Calculations on electron-impact ion-pair formation from gas-phase CBrI2 giving CI2⁺ and Br⁻ with B2GP-PLYP-D3(BJ)//ωB97X-D3(BJ) (remark: not checked against measurements) yield a thermochemical reaction threshold ΔE(0 K) of 7.28 eV.